Calculated properties

When Sb substitution for Si at the (011) TB of C54 TiSi2 (substituting for Si 2.0 Å from the boundary plane, one solute atom per 1.13 nm², with a the shortest axis and c the longest) is calculated with r2SCAN meta-GGA (remark: not checked against measurements), the segregation energy relative to a substitutional site in bulk TiSi2 (negative = favorable segregation) is -0.13 eV.